Simulation summary

When a K-on-Ra substitution in cubic Ra$_{2}$ZrSnO$_{6}$ (Fm-3m) (substituted fraction x = 1/8) is calculated with r2SCAN, the maximum local spin moment is 0.046 μB.
We ran HISS on a neutral vacancy on the Cu sublattice (site 1 of 2) in orthorhombic La$_{4}$Cu$_{3}$S$_{4}$O$_{4}$ (Fmm2) (supercell of 30 atoms) and found that its density of electronic states g(E) within roughly 0.4 eV on either side of the Fermi level is 0.314 states/eV per atom.
We ran PBEsol on the (001) surface of orthorhombic HgSe (Pmmn) (6.4 Å thick film) and found that its specific surface energy is 0.33 J/m^2.
We ran r2SCAN+SOC on a W-on-Ti substitution in monoclinic ZrTi$_{4}$ (C2/m) (substituted fraction x = 1/24) (remark: doubtful: it includes the strain energy of another functional's geometry) and found that its substitutional energy is 0.57 eV.
We ran PBEsol on Mn3Re3Cd2Ge4 (Cmmm) and found that its enthalpy of formation is 0.23 eV atom⁻¹.
We ran TM on hexagonal LaIr$_{3}$Pt$_{2}$ (P6/mmm) and found that its density of electronic states g(E) within roughly 0.4 eV on either side of the Fermi level is 0.827 states/eV per atom.
When a Ti-on-Sc substitution (6-fold site) in tetragonal Sc$_{5}$InAl$_{2}$ (I4/mcm) (substituted fraction x = 1/20) is calculated with r2SCAN+SOC, the density of electronic states g(E) within roughly 0.4 eV on either side of the Fermi level is 0.920 states/eV per atom.
When the (100) surface of tetragonal YNbSi (P4/nmm) (9.9 Å thick film) is calculated with PBEsol, the density of electronic states g(E) within roughly 0.2 eV on either side of the Fermi level is 1.106 states/eV per atom.
In experiments on AgAlO2 (orthorhombic β, Pna21), the band gap is 2.95 eV. We ran revTPSS on 2H-AgAlO$_{2}$ and found that its computed widest gap in the density of states around E$_{F}$ is 1.491 eV and its computed occupied-unoccupied gap is 1.491 eV.
When tetragonal TiMoPd (P4/nmm) is calculated with r2SCAN, the density of electronic states g(E) within roughly 0.4 eV on either side of the Fermi level is 0.639 states/eV per atom.
When orthorhombic Sr$_{2}$Co$_{3}$O$_{5}$ (Immm) is calculated with r2SCAN (remark: doubtful: it includes the strain energy of another functional's geometry), the enthalpy of formation is -1.83 eV atom⁻¹.
When orthorhombic LuNiIn$_{2}$ (Cmcm) is calculated with r2SCAN, the Debye temperature from elastic wave velocities is 267.9 K.
When an Al-on-Co substitution (6-fold site) in cubic Zr$_{4}$Co$_{7}$Ge$_{6}$ (Im-3m) (substituted fraction x = 1/14) is calculated with PBEsol, the substitutional energy is 1.81 eV.
When monoclinic Ru$_{2}$Ni$_{6}$SiGe$_{3}$ (Pm) is calculated with r2SCAN, the volume per atom is 12.1 Å^3/atom.
We ran PBEsol on a Pb-on-Sn substitution (site 3 of 4) in hexagonal ZrMn$_{6}$AlSn$_{5}$ (P-6m2) (substituted fraction x = 1/15) and found that its unit cell dimension a is 5.272 angstrom, its unit cell dimension c is 8.758 angstrom, its average of the 15 shortest interatomic distances from the doping site is 3.080 angstrom and its volumetric strain based on volume per atom is 0.488 %.
We ran SevenNet-l3i5+D3(BJ) (machine-learned potential) on the (100) surface of BaCuSeF (P4/nmm) (4.2 Å film) and found that its specific surface energy is 0.57 J/m^2.
When tetragonal Y$_{3}$RuNi$_{2}$ (P4/mmm) is calculated with LDA, the density of electronic states g(E) within roughly 0.2 eV on either side of the Fermi level is 0.511 states/eV per atom.
When monoclinic Li$_{3}$Al$_{2}$GaO$_{6}$ (Cm) is calculated with RPA@r2SCAN, the alloy formation enthalpy from the R3m parent compounds LiAlO$_{2}$ and LiGaO$_{2}$ is -0.610 meV/atom.
We ran B1WC on antiperovskite Rb$_{3}$AuO and found that its computed widest gap in the density of states around E$_{F}$ is 1.074 eV and its computed occupied-unoccupied gap is 1.074 eV.
When a Ge-on-P substitution in tavorite LiPVO$_{4}$F (substituted fraction x = 1/4) is calculated with HISS, the computed occupied-unoccupied gap is 3.351 eV, the net spin magnetization integrated over the cell is 7 μB and the maximum local spin moment is 1.651 μB.
When a neutral Sn interstitial in Pt9Sn2Sb (P4/mmm) (24-atom cell, from the pure elements) is calculated with PBEsol, the defect formation energy is 8.31 eV.
We ran HISS on the (110) surface of tetragonal V$_{2}$MoRu$_{3}$ (P4/mmm) (8.2 Å thick film) (remark: doubtful: it includes the strain energy of another functional's geometry) and found that its specific surface energy is 2.83 J/m^2.
We ran r2SCAN on the (001) surface of Ti4In2C (I41/amd) (19.1 Å film) and found that its density of electronic states g(E) within roughly 0.2 eV on either side of the Fermi level is 0.922 states/eV per atom.
We ran r2SCAN on an Y-on-La substitution (next to 1 Ga and 7 Zn) in rhombohedral La$_{4}$Zn$_{3}$Ga (R-3m) (substituted fraction x = 1/16) and found that its unit cell dimension a is 5.295 angstrom, its unit cell dimension c is 25.99 angstrom, its average of the 8 shortest interatomic distances from the doping site is 3.140 angstrom and its volumetric strain based on volume per atom is -0.900 %.
When Mg substituting for Cu in CaCu2O3 (Pmmn) (1 in 16) is calculated with r2SCAN, the substitutional energy is -3.63 eV.
When the (010) surface of orthorhombic Sc$_{7}$Co$_{2}$S$_{2}$ (Imm2) (13.5 Å thick film) is calculated with r2SCAN, the specific surface energy is 1.96 J/m^2.
When NbCoP (Pnma) is calculated with PBEsol+DMFT, the max. long-lived d moment (PM state) is 0.154 μB, the maximum short-time (τ = 0) d-shell moment is 1.720 μB and the quasi-particle mass in units of the bare band mass is 1.256.
We ran HSE06 on the (0001) surface of trigonal Au$_{6}$GeBi$_{2}$ (P-3m1) (11.6 Å thick film) and found that its computed electronic band gap is 0.00 eV.
When the (100) surface of tetragonal KAgSe (P4/nmm) (17.8 Å thick film) is calculated with HSEsol, the computed electronic band gap is 1.28 eV.
We ran HSE06 on the (100) surface of HfCu2Si2 (I4/mmm) (5.5 Å film) and found that its computed electronic band gap is 0.00 eV.
Experiment gives undoped GaN (P63mc) a band gap of 3.4 eV (bulk). We ran HISS on a Eu-on-Ga substitution in GaN (substituted fraction x = 1/18) (remark: doubtful) and found that its computed widest gap in the density of states around E$_{F}$ is 3.670 eV.
We ran PET-OMat-S (machine-learned potential) on VNi (P4/mmm) and found that its elastic stiffness coefficient c$_{44}$ is 124.1 GPa, its Hill-averaged Poisson ratio is 0.304, its longitudinal acoustic velocity (polycrystalline average) is 6.347 km s⁻¹, its transverse sound velocity v$_{t}$ of the polycrystalline aggregate is 3.365 km s⁻¹ and its Debye temperature from elastic wave velocities is 491.0 K.